Computed values

compound; space group; system; theory; result
HfNbC2; P4/mmm; -; DFT (LDA); "density of electronic states g(E) within roughly 0.2 eV on either side of the Fermi level 0.306 states/eV per atom; average Fermi velocity 6.930 10⁵ m/s"
W2MoN3; Cm; (010) surface plane, film thickness 4.3 Å; DFT-PBE; density of electronic states g(E) within roughly 0.2 eV on either side of the Fermi level 0.669 states/eV per atom
RuCo2; P-3m1; (0001) surface plane, film thickness 18.7 Å; DFT-PBE; "density of electronic states g(E) within roughly 0.2 eV on either side of the Fermi level 1.518 states/eV per atom; spin polarization ratio near the Fermi energy -20.61 %; largest single-site spin moment (m_max) 1.618 μB"
YTiGe; P4/nmm; (100) surface plane, film thickness 6.0 Å; DFT-PBEsol; density of electronic states g(E) within roughly 0.2 eV on either side of the Fermi level 1.478 states/eV per atom